Simulation summary

r2SCAN with semicore states run on amorphous InGaZnO4 of low density (4.75 g/cm³), O atom (bonded to 1 In and 3 Zn at 2.00 to 2.20 Å), defect-free, quenched sample 3 (remark: such values missed their lab check; a learned potential made the glass) finished: C_Q(¹⁷O) = 4.56 MHz
r2SCAN+rVV10//rev-vdW-DF2 run on dissociation of adsorbed CHOH into COH* and H* on Si-terminated CoSi₂(111) (remark: not checked against measurements) finished: reaction energy E_rxn, non-interacting separate adsorbates = 0.23 eV